We ran r²SCANh on triclinic Ba<sub>7</sub>NiNb<sub>16</sub>O<sub>48</sub> in P1, No. 1 and found that its theoretical energy gap is 3.34 eV. We ran r²SCAN on triclinic La<sub>4</sub>Si<sub>4</sub>O<sub>13</sub> in P-1, No. 2 and found that its elastic shear modulus is 43 GPa and its Young's modulus is 111 GPa. When the (112) surface plane of tetragonal Er<sub>2</sub>NiRhSb<sub>2</sub> in P-4m2, No. 115 (spin polarization neglected) is calculated with r²SCAN+rVV10, the specific surface energy is 1.48 J/m2. We ran HSE06 on trigonal YBi<sub>2</sub>I<sub>3</sub> in P31m, No. 157 and found that its theoretical energy gap is 1.86 eV.